amorphous Ga-Zn-O with Ga:Zn = 1:5, Ga atom (bonded to 5 O; to 4 O without the defect; 3.72 Å from the defect) at an O vacancy holding two H (charge 0; as two H on metals; the missing O was bonded to 1 Ga and 3 Zn; nearest metals Zn at 1.6 Å, Ga at 2.0 Å, Zn at 2.2 Å, Zn at 2.3 Å and Ga at 3.3 Å)
functional: LAK on r2SCAN geometries
remark: such values missed their lab check; a learned potential made the glass
⁷¹Ga quadrupolar coupling constant C_Q: 8.3 MHz

amorphous Ga-Zn oxide (Ga:Zn = 2:1), Ga atom (bonded to 4 O at 1.83 to 1.89 Å) (the 2nd highest in coupling of 3 such), defect-free, quenched sample 7
functional: LAK on r2SCAN geometries
remark: such values missed their lab check; a learned potential made the glass
⁷¹Ga quadrupolar coupling constant C_Q: 12.3 MHz

amorphous Ga-Zn-O with Ga:Zn = 1:2, Ga atom (bonded to 5 O; 3.47 Å from the defect) at an O vacancy (charge 0; the missing O was bonded to 1 Ga and 2 Zn; nearest metals Ga at 1.5 Å, Zn at 1.5 Å, Zn at 2.1 Å, Ga at 3.2 Å and Zn at 3.4 Å)
functional: HSE06 on r2SCAN geometries
remark: such values missed their lab check; a learned potential made the glass
⁷¹Ga quadrupolar coupling constant C_Q: 27.0 MHz

amorphous Ga2O3, Ga atom (bonded to 5 O; to 4 O without the defect; 3.78 Å from the defect) at an O vacancy holding two H (charge 0; as two H on metals; the missing O was bonded to 3 Ga; nearest metals Ga at 1.6 Å, Ga at 2.0 Å, Ga at 2.1 Å, Ga at 3.0 Å and Ga at 3.6 Å)
functional: r²SCAN
remark: such values missed their lab check; a learned potential made the glass
⁷¹Ga quadrupolar coupling constant C_Q: -18.1 MHz
asymmetry parameter of the nuclear quadrupole interaction: 0.27

amorphous Ga-Zn-O with Ga:Zn = 5:1, Ga atom (bonded to 4 O; 2.40 Å from the defect) at interstitial H (charge -1; as a hydroxyl; nearest metals Ga at 2.3 Å, Ga at 2.4 Å, Ga at 2.6 Å, Ga at 2.7 Å and Zn at 3.1 Å)
functional: r²SCAN
remark: such values missed their lab check; a learned potential made the glass; metals trap two of the electrons
⁷¹Ga quadrupolar coupling constant C_Q: -34.7 MHz
asymmetry parameter of the nuclear quadrupole interaction: 0.77

amorphous In-Ga-O with In:Ga = 1:1, Ga atom (bonded to 5 O; 2.47 Å from the defect) at interstitial H (charge +1; as a hydroxyl; nearest metals Ga at 2.4 Å, Ga at 2.5 Å, In at 2.6 Å, In at 2.6 Å and In at 2.7 Å)
functional: r²SCAN
remark: such values missed their lab check; a learned potential made the glass
⁷¹Ga quadrupolar coupling constant C_Q: -22.0 MHz
asymmetry parameter of the nuclear quadrupole interaction: 0.53

amorphous mixed oxide of indium, gallium and zinc in the atomic proportions 1:4:1, Ga atom (with a share of the trapped electrons; neighbours O at 1.89, 1.89 and 1.99 Å; nearest metal Ga at 2.43 Å; 1.57 Å from the defect) at an O vacancy (charge 0; the missing O was bonded to 3 Ga; nearest metals Ga at 1.5 Å, Ga at 1.6 Å, Ga at 2.6 Å, Ga at 3.5 Å and Zn at 3.5 Å)
functional: LAK on r2SCAN geometries
remark: such values missed their lab check; a learned potential made the glass
⁷¹Ga quadrupolar coupling constant C_Q: -23.2 MHz
asymmetry parameter of the nuclear quadrupole interaction: 0.77

amorphous In-Ga-O with In:Ga = 2:1, Ga atom (bonded to 5 O at 1.85 to 2.03 Å), melt-quench model no. 6, without defects
functional: r2SCAN with semicore states
remark: such values missed their lab check; a learned potential made the glass
⁷¹Ga quadrupolar coupling constant C_Q: 10.2 MHz